Calculated properties

crystal	space group	system	method	result
Y6Al3O2	I4/mmm, No. 139	on the lattice of Y6In3O2	PBEsol	electronic DOS in a window of about ±0.4 eV centered on the Fermi energy 0.619 states/eV per atom; G_VRH 29.56 GPa; VRH Young's modulus 75.71 GPa; single-crystal elastic constant C11 102.8 GPa; single-crystal elastic constant C12 48.86 GPa; single-crystal elastic constant C13 35.13 GPa
LaRuGa3	I4mm, No. 107	-	PET-OMat-S (machine-learned potential)	G_VRH 14.31 GPa; VRH Young's modulus 40.28 GPa; single-crystal elastic constant C11 87.83 GPa; single-crystal elastic constant C12 55.49 GPa; single-crystal elastic constant C13 63.77 GPa; single-crystal elastic constant C33 121.8 GPa
Y4CoCuPd	P2/m, No. 10	-	HSEsol+SOC	volume 22.0 A^3/atom
CdGa2	I4/mmm, No. 139	-	r²SCAN	density ρ 7.212 g/cc; mean nearest-neighbour distance 2.929 angstrom; unit-cell edge length a 3.071 angstrom; c 12.30 angstrom; average distance from the Cd site to its 14 nearest neighbors 3.191 angstrom
Pt7Pd2	P-31m, No. 162	-	optPBE-vdW	calculated band-gap energy 0.00 eV
Sc3FeIn	Pm-3m, No. 221	on the lattice of La3FeIn	PBEsol+SOC	magnetization M 0.00 μB per atom
Au7Cu2	P-31m	-	PBEsol	bulk modulus K 172 GPa
Hf6MnAsP	P-6	spins alternating (0001) planes	PBEsol	electronic DOS in a window of about ±0.4 eV centered on the Fermi energy 0.827 states/eV per atom
ScPt2Cd	P4/mmm	at 20 GPa	TM	electronic DOS in a window of about ±0.2 eV centered on the Fermi energy 0.247 states/eV per atom; Fermi velocity averaged over the Fermi surface 8.285 10⁵ m/s
NiAg2Cu2Al5	Cm, No. 8	-	HSE03	volume 15.1 A^3/atom
SrPbZn2O2S2	P3m1, No. 156	+1.2% uniaxial strain along [11-20]	DD-r2SCANH	calculated smallest direct gap 3.785 eV; 50th-percentile optical transition energy 7.495 eV
MgCdTe2	Amm2, No. 38	-	WC	directionally averaged hole effective mass (harmonic mean) 0.341 m₀